Computed values

According to HSE, a neutral Ba antisite on the Na site (8-fold site) in Ba6NNa16 in Im-3m, cubic (vs. pure elements, 46 atoms/cell) (remark: doubtful: it includes the strain energy of another functional's geometry) has a formation enthalpy of 0.33 eV. According to GGA-PBEsol, Ga substituting for In in In2Si2O7 in C2/m (1 in 8) has a substitution energy E_sub of -0.23 eV. At the GGA-PBEsol level, O6PtSrW in P312, trigonal shows a second-order elastic constant C13 of 68.84 GPa, a second-order elastic constant C33 of 100.4 GPa, a second-order elastic constant C44 of 38.82 GPa, an isotropic Poisson ratio (VRH) of 0.329, a v_L (polycrystal) of 4.526 km s⁻¹ and a transverse acoustic velocity v_T in polycrystalline form of 2.284 km s⁻¹. According to r²SCAN, the CuGaSe3Zr(010) surface in Cmcm, orthorhombic (slab thickness = 13.4 Å) has an ionization energy of 4.71 eV.